Calculated properties

Calculations on an O vacancy near the interface of SiO2 on Si(001) (model 3) (5.6 Å into the amorphous SiO2 from interface 1, at a site bonded to 2 Si) with HISS (remark: one site in one model; shallow levels aren't counted) yield a stable charge q for EV ≤ EF ≤ EC of Si of 0.00 e.